DFT (r2SCAN) run on Ti5NbCo4 (P4/mmm) finished: N(E) within ~0.2 eV of EF = 0.691 states/eV per atom, spin polarisation near the Fermi level = 37.34 %, highest spin moment of any atom = 1.402 μB
DFT (PBEsol) run on La5Cu4Zn (P4/mmm), (110) face, 7.6 Å film finished: N(E) within ~0.2 eV of EF = 1.115 states/eV per atom
DFT (LDA) run on YAlSi (I41md), (110) surface, 5.7 Å film finished: N(E) within ~0.2 eV of EF = 0.510 states/eV per atom
TASK run on ThIrSi3 (I4mm), (100) face, 4.2 Å film finished: N(E) within ~0.2 eV of EF = 0.415 states/eV per atom
SG4 run on CaYS2 (P6_3/mmc) finished: N(E) within ~0.2 eV of EF = 0.343 states/eV per atom
vdW-DF3-opt2 run on Sc2IrCoGa4 (Amm2), (010) face, 10.2 Å film finished: N(E) within ~0.2 eV of EF = 0.784 states/eV per atom
hybrid DFT (HSE06) run on V4ZnGeC2 (P-6m2), (11-20) face, 4.4 Å film finished: N(E) within ~0.2 eV of EF = 0.348 states/eV per atom
TASK run on InAl8 (I4/mmm), (001) face, 4.0 Å film (remark: doubtful) finished: N(E) within ~0.2 eV of EF = 0.387 states/eV per atom
DFT (r2SCAN) run on TaWMo2P4 (P3m1), (11-20) surface, 6.4 Å film finished: N(E) within ~0.2 eV of EF = 0.774 states/eV per atom
hybrid DFT (HSE06) run on SrAl (R-3m), (11-20) face, 8.9 Å film finished: N(E) within ~0.2 eV of EF = 0.776 states/eV per atom
HSE12 run on Ti4VPd3 (P4/mmm), (110) face, 6.1 Å film finished: N(E) within ~0.2 eV of EF = 0.562 states/eV per atom
DFT (r2SCAN) run on In2AuCoSb2 (R-3m) finished: N(E) within ~0.2 eV of EF = 0.442 states/eV per atom
optB86b-vdW run on SrRu2SiP (I4mm), (100) face, 4.1 Å film finished: N(E) within ~0.2 eV of EF = 0.717 states/eV per atom
HISS run on MoRh2 (Pnma), (001) surface, 12.3 Å film finished: N(E) within ~0.2 eV of EF = 0.459 states/eV per atom
DFT (r2SCAN) run on Hf2NiCu3Al2 (P3m1), (11-20) surface, 6.2 Å film finished: N(E) within ~0.2 eV of EF = 0.649 states/eV per atom
DFT (LDA) run on Ir2Co2NiAl5, (110)-cut slab, about 8 Å thick ({101} on the underlying tetragonal axes) finished: N(E) within ~0.2 eV of EF = 0.605 states/eV per atom